pristine (001) facet of m-HfO₂, Cl atom (bonded to Zr) of intact adsorbed ZrCl4, coverage 0.95 × 10¹⁴ cm⁻²
functional: r2SCAN ΔSCF on r2SCAN+rVV10 geometries
remark: its lab check passed, but had no case like this; the surface is metastable, as it has a lower form; partly dissociated, with a bond stretched by over 18%; a bond of the surface opens
BE(Cl 2p3/2) relative to E_vac of the surface prior to adsorption (single-line experimental calibration): 203.70 eV